DFT results

At the r²SCAN with semicore states level, an O atom (bonded to 3 Ga at 1.84 to 1.97 Å) in reduced-density amorphous InGaZnO4 (ρ = 5.53 g cm⁻³) (defect-free quenched configuration #3) (remark: such values missed their lab check; a learned potential made the glass) shows an oxygen-17 quadrupolar coupling C_Q of 4.42 MHz.